* CuBe [Pm-3m, no. 221], fully relaxed (110)[001] shear deformation: RPBE true shear stress τ at γ = 1.4% 1.65 GPa, true shear stress τ at γ = 3.5% 4.06 GPa, true shear stress τ at γ = 7% 7.77 GPa, true shear stress τ at γ = 10.5% 10.7 GPa
* tungsten diselenide (WSe2), recoil event initiated on the selenium sublattice, 2H polytype (3 W neighbours), 150-atom box at 0 K on the r2SCAN+rVV10 lattice, knock-on velocity parallel to [-0.18 -0.82 1 0.12], 50° from head-on at a bonded neighbour, clearing the W atom 4.1 Å ahead by 0.8 Å, single 51.4 eV knock-on run: r2SCAN molecular dynamics excess potential energy over the defect-free crystal at t = 6.07 fs 2.91 eV, excess potential energy over the defect-free crystal at t = 8.15 fs 5.06 eV, excess potential energy over the defect-free crystal at t = 12.47 fs 9.79 eV, excess potential energy over the defect-free crystal at t = 18.24 fs 15.24 eV, excess potential energy over the defect-free crystal at t = 27.93 fs 26.58 eV, excess potential energy over the defect-free crystal at t = 41.49 fs 15.35 eV
* β-gallium oxide, carbon in an interstitial position: r2SCAN with HSE06 band edges (remark: a lower state may be missing; the host's gap may be too narrow) ε(0/1−) − Ev 3.44 eV, Ec − ε(0/1−) 0.76 eV, ε(1−/2−) − Ev 3.82 eV, Ec − ε(1−/2−) 0.37 eV
* α-cristobalite SiO2(101) with 4.9 single silanols per nm², band of the Si-O stretch of OH bonded to Mg and Si (3 modes per cell) at the reacting site after the step Mg-O-H* + HfCl4 → Mg-O-HfCl3* + HCl (earlier: MgCp2 binds at O-H and loses Cp as CpH, then H2O replaces the grafted group's Cp with OH, releasing CpH), 1.6 nm² cell: GGA-PBEsol (remark: not checked against measurements; the product may have lower forms; rough, from few k-points) in-plane IR intensity per cell (x + y) 140 km/mol
* Ni2Al3 [P-3m1, no. 164], one I atom captured by the Ni monovacancy, I with 4 Ni and 5 Al neighbors, one Al leaving its site to form the antisite Al_Ni: r2SCAN meta-GGA (remark: not checked against measurements; the lowest interstitial has a host atom off its site, which may take a high barrier to reach; in the undisturbed crystal it would dissolve less, bind to vacancies much more strongly and perhaps move faster) interstitial I–vacancy binding energy without zero-point correction (positive = attractive) 1.34 eV, E_bind(I_i–vacancy) incl. ZPE (attraction positive) 1.34 eV
* gaseous Hf(NH2)2(NMe2)2, name: diamidobis(dimethylamido)hafnium: G0W0@ωB97X-D3(BJ)//ωB97X-D3(BJ) (remark: not checked against measurements) EB of occupied level 13 (numbered from the HOMO, degenerate levels grouped) 15.7 eV, EB of occupied level 14 (numbered from the HOMO, degenerate levels grouped) 19.7 eV, EB of occupied level 15 (numbered from the HOMO, degenerate levels grouped) 22.7 eV, EB of occupied level 16 (numbered from the HOMO, degenerate levels grouped) 25.1 eV, EB of occupied level 17 (numbered from the HOMO, degenerate levels grouped) 26.9 eV, EB of occupied level 18 (numbered from the HOMO, degenerate levels grouped) 39.4 eV
* clean (10-10)-oriented GaN surface, C atom (bonded to 3 H and C; C-C 1.53 Å; one of 3 alike) of intact adsorbed SiH3(NiPr2), 1.01 nm⁻² coverage: r2SCAN ΔSCF on r2SCAN+rVV10 geometries (remark: not checked against measurements; at best metastable, as a reacted form is lower) ΔBE(C 1s) vs. C bonded to 3 H and C in SiH3(NiPr2)(g) 0.24 eV, C 1s BE shift due to initial-state effects (ref. C bound to 3 H and C in SiH3(NiPr2) vapour) 1.42 eV, core-hole screening contribution to the C 1s binding energy shift with respect to C bound to 3 H and another C in gaseous SiH3(NiPr2) -1.18 eV
* zircon-type hafnium silicate, vacancy–fluorine complex (V_O–F_O), charge 0, spin 1/2, about Cs symmetry, nucleus: O with 1 Si at 1.63 Å and 2 Hf at 2.12 to 2.25 Å, 3.03 Å from the atom with the most spin, mean of 2 alike: r2SCAN on HSE06 geometries (remark: this charge is never the stable one; the sign means little, as η is near 1) oxygen-17 quadrupole coupling constant (QCC) -2.70 MHz
* Ni interstitial in a-Zn2SiO4, +2 charge state, average over supercells: PBEsol on r2SCAN geometries (remark: not checked against measurements; a learned potential made the glass) barrier to diffuse 10 Å from its lowest-energy site 2.20 eV
* α-Al2O3 [R-3c], Bi on Al's site, charge -1, spin 1/2, about C3 symmetry, nucleus: Al with 6 O at 1.88 to 1.99 Å, 3.2 Å from the atom with the most spin: r2SCAN on HSE06 geometries (remark: the isotropic part lacks core polarization) ²⁷Al Fermi contact coupling A_iso 1.21 MHz, axial part b of the aluminum-27 hyperfine interaction (A∥ = A_iso + 2b) 2.14 MHz
* an adatom of Sc on free-standing monolayer 2H-MoTe2: r2SCAN+rVV10 with spin–orbit coupling (remark: the same atoms are lower as another defect; such values missed their lab check) ε(1+/0) − Ev 0.65 eV, Ec − ε(1+/0) 0.39 eV, (+1/0) charge transition level relative to the vacuum level -4.30 eV, ε(0/1−) − Ev 1.27 eV, Ec − ε(0/1−) -0.24 eV, (0/-1) charge transition level relative to the vacuum level -3.67 eV
* the gas-phase oxidative addition WCp2 + CH4 → WH(CH3)Cp2: transition-state theory with Eckart tunneling on ωB97M-V//ωB97X-D3(BJ) (remark: this method missed its lab check on rates; needs a change of spin, so may be far slower; may be far slower at low pressure; a path in another spin may be far faster; strong spin-orbit coupling is left out) log_10 P_rxn per collision (triplet PES, T = 100 °C, high-pressure limit) -27.1, log_10 P_rxn per collision (triplet PES, T = 200 °C, high-pressure limit) -22.0, log_10 P_rxn per collision (triplet PES, T = 300 °C, high-pressure limit) -18.6, log_10 P_rxn per collision (triplet PES, T = 400 °C, high-pressure limit) -16.2
* bixbyite indium oxide, tellurium at the oxygen position, spin-polarized, total moment 0 μB at charge state +6 and 1 μB at charge state +5, not the lowest-energy structure but a metastable one at charge state +6: DD-r2SCAN (remark: it has rearranged away from the named sites; a lower state was found; one charge is never the lowest (negative U); an unsure charge correction) total mass-weighted distortion ΔQ (+6/+5) 7.37 amu^½ Å, largest shift in atomic position between the relaxed +6 and +5 charge states 0.65 Å
* one Ta atom on free-standing monolayer 1H-MoS2 with two S vacancies, one in each face and as close as they can be, at 6% biaxial tension: HSE06+rVV10 on r2SCAN+rVV10 geometries (remark: the same calculation in r2SCAN+rVV10 missed its lab check) −ΔE_ads at the most stable site, relative to the free atom 8.67 eV, energy at the penetration transition state, referenced to the free atom -7.52 eV, energy relative to an adatom on the pristine sheet at its deepest site -2.13 eV, energy at the through-sheet saddle point with respect to an adatom on the defect-free sheet -0.98 eV
* Zn2SiO4 glass, reaction Zn-O + HF → Zn-F + H-O of one molecule with one Zn-O bond, at one 2.04 Å bond chosen for a low-lying TS, where the attacked Zn has 5 O neighbors and the leaving O has 1 Si and 2 Zn, at 104° and 125° to the bond: r2SCAN+rVV10 (remark: this method missed its lab check on reaction energies; a learned potential made the glass; other bonds change too; the search is unsure in glasses with a metal; the molecule falls apart with no barrier) reaction free energy (25 °C, 1 bar of each gas) -0.55 eV, reaction free energy (400 °C, 1 bar of each gas) 0.02 eV, reaction free energy (900 °C, 1 bar of each gas) 0.76 eV
* a-GaZnO (Ga:Zn = 1:2), Ga atom (bonded to 4 O; 3.70 Å from the defect) at an O vacancy holding one H (charge -1; as H on metal; the missing O was bonded to 1 Ga and 3 Zn; nearest metals Zn at 1.8 Å, Zn at 1.9 Å, Zn at 1.9 Å, Ga at 2.3 Å and Zn at 3.2 Å): r2SCAN meta-GGA (remark: not checked against measurements; a learned potential made the glass; metals trap two of the electrons, and in HSE06 such forms are almost never as stable as charge +1; without the cell's charged background, about 0.2 eV higher per unit of positive charge; with the core hole its sign may differ) initial-state Ga 1s core-level shift (CLS) from the mean Ga binding energy in the defect-free film -0.18 eV, Ga 1s BE shift (initial state only, same atom, defective minus pristine) 0.13 eV
* H-covered Si0.5Ge0.5(100) surface (2×1, 1 H on each dimer atom), etch step (*Ge)2(*SiH)Ge• + CH3Cl(g) → (*Ge)2(*SiH)GeCl + CH3(g) (the dangling bond taking Cl from CH3Cl), simulation cell of 1.22 nm²: r2SCAN+rVV10 (remark: one random arrangement of the alloy) out-of-plane dipole change per cell at the transition state (relative to the surface before reaction, positive outwards) 0.14 e Å, Hirshfeld charge of the reacting Ge in the TS 0.06 e, Hirshfeld charge of the reacting C in the TS -0.09 e, Hirshfeld charge of the reacting Cl in the TS -0.10 e, change in outward dipole moment per cell after the reaction step and removal of any gaseous product, relative to the surface before the step -0.21 e Å
* non-crystalline In–Ga–Zn oxide with [In]:[Ga]:[Zn] = 4:1:1, In atom (bonded to 5 O and 1 H; to 6 O without the defect; 1.97 Å from the defect) at an O vacancy with one H 3.7 Å away (charge -1; as H on metal; the missing O was bonded to 4 In; the metals nearest to the vacant site are Ga at 1.7 Å, In at 1.7 Å, In at 1.8 Å, In at 3.2 Å and Zn at 3.6 Å): r2SCAN meta-GGA (remark: such values missed their lab check, which had only other elements; a learned potential made the glass; it may ionize in a larger cell; metals trap two of the electrons, and in HSE06 such forms are almost never as stable as charge +1) C_Q(¹¹⁵In) -188 MHz, η (EFG) 0.71
* niobium (Nb) [Im-3m, no. 229], fluorine diffusing interstitially, at the top of the highest barrier on the 3D diffusion pathway, 4 Nb neighboring F: r2SCAN meta-GGA lower vibrational energy ħω of F perpendicular to the migration path (host atoms fixed) 54 meV, upper local-mode energy ħω_⊥ of fluorine transverse to the path (frozen host) 54 meV
* copper (Cu) [Fm-3m, no. 225], titanium atoms randomly occupying copper lattice sites, c = 2.9/100 per lattice site: GGA-PBEsol N(EF) 0.37 states/(eV atom)
* baddeleyite-type hafnium oxide, yttrium–silicon complex (Y_Hf–Si_Hf), charge 0, spin 1/2, about C1 symmetry, nucleus: Hf with 7 O at 2.02 to 2.32 Å, 2.12 Å from the atom with the most spin: HSE06 hybrid DFT (remark: a lower, rearranged state exists; the isotropic part lacks core polarization) ¹⁷⁷Hf Fermi contact hyperfine interaction -9.82 MHz, ¹⁷⁷Hf anisotropic hyperfine parameter b (A∥ = a + 2b) 0.69 MHz
* non-crystalline In–Ga–Zn oxide with [In]:[Ga]:[Zn] = 1:2:1, O atom (bonded to 2 In and 2 Zn; 2.87 Å from the defect) at an O vacancy holding two H (charge 0; as two H on metals; the missing O was bonded to 2 Ga and 1 Zn; nearest metals Zn at 1.7 Å, Ga at 1.9 Å, Ga at 2.1 Å, Ga at 3.1 Å and Zn at 3.3 Å): r2SCAN meta-GGA (remark: such values missed their lab check; a learned potential made the glass) electric quadrupole coupling constant C_Q of the O-17 nucleus 4.11 MHz, η (EFG) 0.43
* amorphous In-Zn oxide (In:Zn = 1:5), Zn atom (bonded to 5 O; to 4 O without the defect; 3.71 Å from the defect) at an O vacancy holding one H (charge -1; as H on metal; the missing O was bonded to 2 In and 1 Zn; nearest metals In at 1.7 Å, Zn at 1.8 Å, In at 2.6 Å, Zn at 2.8 Å and In at 3.0 Å): LAK on r2SCAN geometries (remark: such values missed their lab check; a learned potential made the glass; it may ionize in a larger cell; metals trap two of the electrons, and in HSE06 such forms are almost never as stable as charge +1) nuclear quadrupole coupling constant C_Q of ⁶⁷Zn -12.2 MHz
* beta-silicon nitride, carbon–carbon complex (C_Si–C_Si), spin-polarized, total moment 1 μB at charge state +1 and 0 μB at charge state 0, not the lowest-energy structure but a metastable one at charge state +1: DD-r2SCAN (remark: the pair isn't bound at some charges; such barriers missed their lab check, and real ones can be far lower) nonradiative hole capture barrier in the Marcus approximation, charge state 0 before capture 0.04 eV